Calculated properties

At the ωB97M-V//r2SCAN+rVV10 level, the reaction O-H* + MoO2(acac)2 → O-MoO2(acac)* + Hacac (MoO2(acac)2 = bis(acetylacetonato)dioxomolybdenum) on OH- and NH-terminated β-Si3N4(0001) (6.0 OH/nm², 6.0 NH/nm²) (surface cell area 1.50 nm²) (remark: r2SCAN+rVV10 missed its lab check on barriers; the slab has a lower form) shows an activation barrier relative to the adsorbed state of 0.65 eV and an apparent activation energy relative to the separated reactants of -0.73 eV.